Simulation summary

[GGA-PBEsol] TiNbGe4 (space group F222), at 20 GPa: density of states within about 0.2 eV of the Fermi level = 0.262 states/eV per atom
[GGA-PBE] SnPtS2Se2 (space group P-3m1): density of states within about 0.2 eV of the Fermi level = 0.118 states/eV per atom